Calculated properties

harmonic transition-state theory on r²SCAN+rVV10//rev-vdW-DF2 gives CH3CH2OH* → CH3CHOH* + H* on Ru(0001) precovered with 1.3 dmpd nm⁻² (1.59 nm² cell, dmpd: 2,4-dimethylpentadienyl) (remark: the same calculation in rev-vdW-DF2 missed its lab check on clean surfaces' barriers; any barrier to entering the layer is left out) a log10 of the reactive sticking probability at 300 °C, assuming no blocking by the layer of -1.7.
r²SCAN gives Ca on Ga's site next to Sn on Ga's site in wurtzite GaN (P63mc) (charge 0) a QTAIM charge of a single N atom 1.3 Å away from the defect centre of -1.64 e, a QTAIM charge of a single N atom 2.3 Å away from the defect centre of -1.68 e, an average net Bader charge of 2 nitrogen atoms at a distance of 2.6 Å from the defect centre of -1.60 e, a QTAIM charge of a single N atom 3.3 Å away from the defect centre of -1.67 e, a QTAIM charge of a single N atom 3.4 Å away from the defect centre of -1.67 e and a QTAIM charge of a single N atom 3.6 Å away from the defect centre of -1.61 e.
B3LYP-D4/C-PCM with no outer waters gives [V(C5H7O2)(H2O)4]²⁺ in aqueous solution (octahedral, triplet, ligand bound by 2 carbonyl O; ligand, in any protonation state: acetylacetonate) a max. harmonic vib. freq. of 3811 1/cm.
optB88-vdW//rev-vdW-DF2 gives the reaction Co(Me-amd)2* → Co(CH3NC(CH3)NCH2)(Me-amd)* + H* on Co/Si-terminated CoSi(100) precovered with 10.2 H per nm² (1.56 nm² cell, Me-amd: N,N'-dimethylacetamidinate) (remark: the same calculation in rev-vdW-DF2 missed its lab check on clean surfaces' barriers; the barrier may be far too high, as the path may not begin at the reactant's lowest pose; any barrier to entering the layer is left out) a transition-state energy relative to the gas-phase reactant of -1.14 eV.
PBEsol on HSE06 geometries gives Be on the Ga site (Be_Ga) in monoclinic gallium(III) oxide (charge 0, spin 1/2, on the Ga site with 4 O at a mean 1.84 Å, about Cs symmetry, nucleus: Ga with 6 O at 1.94 to 2.09 Å, 4.19 Å from the atom with the most spin, mean of 2 alike) a ⁶⁹Ga quadrupolar coupling constant C_Q of 8.91 MHz and an atomic spin population (Voronoi partitioning) of 0.000 electrons.
HSE06 predicts that Ga in an interstitial position (Ga_i) in zircon-type ZrSiO4 (in the lowest form on its migration path) (remark: not checked against measurements) has a min eig(P_ij), elastic dipole tensor, q = +3, E_F − E_VBM = 0 (positive for expansion) of 11.5 eV, an intermediate principal value of the elastic dipole tensor (positive = expansive) for charge state +3, Fermi level at the VBM of 13.1 eV and a maximum eigenvalue of the elastic dipole tensor P_ij for q = +3 and E_F = E_VBM (positive = expansive) of 21.8 eV.
GGA-PBEsol predicts that a superlattice of alternating (001) layers of perovskite SrTiO3 and SrZrO3 (2 and 2 cation planes in turn, stress-free, space group Pmc21, pseudocubic axes a ≤ b, single domain at 0 K and fixed strain) (remark: the same calculation in r2SCAN+rVV10 missed its lab check; the cell is polar, so this may be a frozen ferroelectric's response; omits the quantum motion that keeps real SrTiO3 non-polar) has an out-of-plane dielectric constant between fields of ±1 MV/cm of 56.9, a P(1 MV/cm) − P(0) normal to the layers of 4.95 μC cm⁻² and a stored energy density ∫E dP from 0 to 1 MV/cm normal to the layers of 2.47 J/cm³.
HSE06 on r²SCAN geometries gives an O atom (of a hydroxyl; neighbours Zn at 1.99 Å (which has 4 O), Ga at 2.01 Å (4 O), Zn at 2.25 Å (4 O); H at 0.992 Å; 0.99 Å from the defect) at interstitial H (charge +1; as a hydroxyl; nearest metals Zn at 2.4 Å, Ga at 2.4 Å, Zn at 2.6 Å, In at 2.7 Å and Ga at 3.3 Å) in amorphous In-Ga-Zn oxide (In:Ga:Zn = 1:1:4) (remark: such values missed their lab check; a learned potential made the glass; includes a lasting rearrangement of the glass; the sign means little, as η is near 1) a C_Q (e²qQ/h) of ¹⁷O of 5.10 MHz and an asymmetry parameter η of the electric field gradient tensor of 0.89.
r²SCAN gives H in an interstitial position complexed with Zr on the Hf site (H_i–Zr_Hf) in ferroelectric orthorhombic hafnia (charge +1, C1 symmetry, local vibrational mode: the highest of 3, mainly a stretch of O-H) a harmonic frequency of 3567 1/cm, an ω_harm (defect H → D) of 2593 1/cm and a harmonic frequency ω with an O atom 0.97 Å away from the defect's H labeled as ¹⁸O instead of ¹⁶O of 3555 1/cm.
r²SCAN on r²SCAN+rVV10 geometries predicts that a surface Cu atom (bonded to 9 Cu, and to 2 C of the adsorbate; 0.2 Å above the adsorbate-free surface's top heavy atom) beside the adsorbed product of the step C5H5* → C5H4* + H* (earlier: Cp is adsorbed alone) on bare Cu(111) (coverage 1.14 per nm²) (remark: the product may have lower forms) has a ground-state partial charge on Cu from Bader analysis of 0.14 e and a Cu Bader charge (core-hole state, incl. hole charge) of 0.64 e.
r²SCAN on HSE06 geometries gives C on Si's site next to In on Si's site in diamond cubic Si (Fd-3m) (charge 0, spin 1/2, about Cs symmetry, nucleus: Si with 4 Si at 2.34 to 2.36 Å, 2.34 Å from the atom with the most spin, mean of 2 alike) (remark: the cell is far too small for this state; the isotropic part lacks core polarization) a ²⁹Si Fermi contact term of -4.39 MHz and an anisotropic ²⁹Si hyperfine constant b (A∥ = a + 2b) of -3.37 MHz.
LAK on r²SCAN geometries gives a Zn atom (bonded to 3 O and 1 H; to 4 O without the defect; 1.90 Å from the defect) at an O vacancy holding one H (charge +1; as H on metal; the missing O was bonded to 1 Ga and 3 Zn; nearest metals Zn at 1.7 Å, Zn at 2.1 Å, Zn at 2.2 Å, Ga at 3.0 Å and Zn at 3.4 Å) in a-GaZnO (Ga:Zn = 1:5) (remark: such values missed their lab check; a learned potential made the glass) a C_Q (e²qQ/h) of ⁶⁷Zn of 33.5 MHz.
r²SCAN gives an O atom (bonded to 3 Ga; 3.14 Å from the defect) at an O vacancy holding one H (charge -1; as H on metal; the missing O was bonded to 1 In, 1 Ga and 1 Zn; nearest metals Ga at 1.7 Å, In at 2.0 Å, Zn at 2.2 Å, Ga at 3.2 Å and Ga at 3.7 Å) in amorphous In-Ga-Zn-O (In:Ga:Zn = 1:4:1) (remark: not checked against measurements; a learned potential made the glass; metals trap two of the electrons, and in HSE06 such forms are almost never as stable as charge +1; without the cell's charged background, about 0.2 eV higher per unit of positive charge; with the core hole its sign may differ) an initial-state O 1s core-level shift (CLS) from the mean O binding energy in the defect-free film of -0.12 eV and a ΔE_B(O 1s, initial state) with respect to the same site in the defect-free cell of 0.17 eV.
HSE06 predicts that Mn in an interstitial position (Mn_i) in zinc-blende gallium antimonide (F-43m) (remark: this charge state isn't settled) has a nearest-neighbour Mn–Ga distance, charge state +2 of 2.69 Å and a nearest-neighbour Mn–Ga distance, charge state +1 of 2.59 Å.
optB88-vdW//rev-vdW-DF2 predicts that the reaction cyclo[CCH(O)CH2CH2CCHCHCH]* → CHCHCCH(O)CH2CH2CCH* on Rh(100) (remark: not checked against measurements) has a reaction energy E_rxn, non-interacting separate adsorbates of -0.50 eV.
harmonic transition-state theory on rev-vdW-DF2 gives the reaction Al(EtCp)(CH3)2* → Al(EtCp)(CH3)* + CH3* on Al/Ni-terminated NiAl(110) (remark: this method missed its lab check on barriers; an adsorbate's ring lies on the surface, and has nearly left its metal) a log10 of the forward rate constant in s⁻¹ at 200 °C of 10.9, a log10 of the forward rate constant in s⁻¹ at 300 °C of 11.3 and a log10 of the forward rate constant in s⁻¹ at 400 °C of 11.6.
RPBE//r²SCAN+rVV10 predicts that the reaction 1/2 Cl2(g) → Cl(surface) on Cl-adsorbed Co(0001) (θ = 9.5 Cl/nm², initially adsorbate-free surface) (0.63 nm² cell) (remark: r2SCAN+rVV10 missed its lab check) has a mean ΔE_rxn from zero up to this coverage of -1.39 eV and a ΔE_r averaged over the coverage interval starting at 6.3 nm⁻² and ending at this coverage of -0.47 eV.
r²SCAN gives Pt on the C site (Pt_C) in hexagonal Ta2AlC (P6_3/mmc) a magnetic moment on the Pt atom of 0 μB, a trace of the relaxation volume tensor of 24.8 Å^3, a shortest Pt-Ta interatomic distance of 2.34 Å and a shortest Pt-Al interatomic distance of 3.04 Å.
HSE06 on r²SCAN geometries predicts that a Zn atom (bonded to 4 O; 3.95 Å from the defect) at an O vacancy (charge +2; the missing O was bonded to 1 Ga and 2 Zn; nearest metals Zn at 1.7 Å, Ga at 2.6 Å, Zn at 3.1 Å, Zn at 3.2 Å and Ga at 3.3 Å) in a-GaZnO (Ga:Zn = 1:2) (remark: such values missed their lab check; a learned potential made the glass) has a C_Q (e²qQ/h) of ⁶⁷Zn of 48.5 MHz.
RPBE//rev-vdW-DF2 predicts that CH3O on MeCp-covered Ir(111) (MeCp coverage 1.9 nm⁻²) (1.61 nm² cell) (remark: the same calculation in rev-vdW-DF2 missed its lab check on clean surfaces; the clean surface's cell may differ in width) has an adsorption energy difference from the bare surface (positive if weaker) of 0.19 eV.
r²SCAN+rVV10 on rev-vdW-DF2 geometries gives an ordered monolayer of the phosphonic acid C12H11O3P (R-PO(OH)2 → RPO3H* + ½ H2, R = biphenyl-4-yl) on bare (111)-oriented platinum surface (5 molecules per nm², 2 per cell) (remark: not checked against measurements) a work function of the unfunctionalized surface of 5.83 eV.
HSE06 predicts that V_Si near the interface of SiO2 on polar 4H-SiC surfaces (interface model 3) (3.2 Å into the 4H-SiC from interface 1, the Si face, (0001), of 4H-SiC against SiO2, at a site bonded to 4 C) (remark: one site in one model; the defect moves or rebonds away from this site; a broken-symmetry spin state; this method missed its lab check) has an E(0/-1) − E_V, with E_V of amorphous SiO2 of 4.33 eV and a (0/-1) charge transition level below the CBM of amorphous SiO2 of 3.14 eV.
r²SCAN+rVV10 gives the reaction SiH2(NEt2)2 → SiH2(NEt2)* + NEt2* (dissociative adsorption) on bare (10-10) surface of wurtzite ZnO (1.34 nm² cell) a length of the newly formed Si-O bond in the product of 1.63 Å and a length of the newly formed N-Zn bond in the product of 1.93 Å.
harmonic transition-state theory on RPBE//rev-vdW-DF2 predicts that the reaction Si3H8* → SiH3SiHSiH3* + H* on Si-terminated CoSi2(111) precovered with 2.7 Me-amd per nm² (1.49 nm² cell, Me-amd: N,N'-dimethylacetamidinate) (remark: the layer has a lower arrangement that the search missed; the surface itself rearranges; the layer rearranges into a higher form than its reference, and a lower one may exist; the reactant is unbound in this method, so this means little) has a log10 of the forward rate constant in s⁻¹ at 200 °C of 1.3, a log10 of the forward rate constant in s⁻¹ at 300 °C of 3.2 and a log10 of the forward rate constant in s⁻¹ at 400 °C of 4.3.